Calculated properties

- Mg₁₄NiCrO₁₆ (No. 47): r²SCAN+U shifted to the HSE06 gap real part of the refractive index for E ∥ a at 589 nm 1.78, refractive index along the b axis at 589 nm 1.75, refractive index n in the crystallographic c direction at λ = 589 nm 2.29
- Li₂FeSnO₄ (No. 15): r²SCAN+U shifted to the HSE06 gap refractive index at 589 nm at 21° to the c axis 1.95, refractive index at 589 nm in a direction 64° from the a axis 1.98, refractive index along the b axis at 589 nm 1.99
- ordered Hg₀.₄Cd₀.₄Zn₀.₂Te (No. 119): r²SCAN+rVV10 shifted to the HSE06 gap RI at 589 nm (polarization ⊥ c) 3.26, refractive index n in the crystallographic c direction at λ = 589 nm 3.35
- RbLiPm2Se4 (Cmcm): r²SCAN+rVV10 shifted to the HSE06 gap real part of the refractive index for E ∥ a at 589 nm 2.63, refractive index along the b axis at 589 nm 2.53, refractive index n in the crystallographic c direction at λ = 589 nm 2.56
- CmMnPO (P4/nmm): r²SCAN shifted to the HSE06 gap RI at 589 nm (polarization ⊥ c) 3.79, refractive index n in the crystallographic c direction at λ = 589 nm 3.23
- Na₃TlAt₄ (No. 65): r²SCAN shifted to the HSE06 gap + spin-orbit coupling real part of the refractive index for E ∥ a at 589 nm 2.47, refractive index along the b axis at 589 nm 2.43, refractive index n in the crystallographic c direction at λ = 589 nm 2.44
- TlPuSn₂Cl₈ (No. 2): r²SCAN+rVV10 shifted to the HSE06 gap refractive index at 589 nm in a direction 25° from the a axis 1.88, n(589 nm) at 37° from the b axis 1.91, refractive index at 589 nm at 22° to the c axis 1.94
- CsK2In3Cl6 (C2/m): r²SCAN+rVV10 shifted to the HSE06 gap refractive index at 589 nm in a direction 34° from the a axis 1.93, refractive index at 589 nm at 30° to the c axis 1.94, refractive index along the b axis at 589 nm 1.95
- C₁₆H₁₀CdCl₂N₁₀S₂ (No. 2): r²SCAN+rVV10 shifted to the HSE06 gap n(589 nm) at 30° from the b axis 1.57, refractive index at 589 nm for light polarized nearly perpendicular to the ab plane 1.95, refractive index at 589 nm in a direction 31° from the a axis 2.07
- Ag₃CuS₂ (No. 88): r²SCAN shifted to the HSE06 gap RI at 589 nm (polarization ⊥ c) 3.39, refractive index n in the crystallographic c direction at λ = 589 nm 3.18
- Ba3In2P4 (Pnnm): r²SCAN+rVV10 shifted to the HSE06 gap real part of the refractive index for E ∥ a at 589 nm 3.14, refractive index along the b axis at 589 nm 3.39, refractive index n in the crystallographic c direction at λ = 589 nm 3.65
- Rb₂WI₆ (No. 87): r²SCAN+U+rVV10 shifted to the HSE06 gap RI at 589 nm (polarization ⊥ c) 2.09, refractive index n in the crystallographic c direction at λ = 589 nm 2.25
- TlMnPaO₆ (No. 149): r²SCAN shifted to the HSE06 gap RI at 589 nm (polarization ⊥ c) 2.51, refractive index n in the crystallographic c direction at λ = 589 nm 2.47
- Cs₄AgIBr₂ (No. 10): r²SCAN+rVV10 shifted to the HSE06 gap real part of the refractive index for E ∥ a at 589 nm 1.94, refractive index at 589 nm normal to the ab plane 1.96, refractive index along the b axis at 589 nm 2.03
- PbS2 (I4/mcm): r²SCAN shifted to the HSE06 gap RI at 589 nm (polarization ⊥ c) 3.83, refractive index n in the crystallographic c direction at λ = 589 nm 3.50
- ordered Sr₀.₇₅Ca₀.₂₅ClF (No. 99): r²SCAN shifted to the HSE06 gap RI at 589 nm (polarization ⊥ c) 1.70, refractive index n in the crystallographic c direction at λ = 589 nm 1.68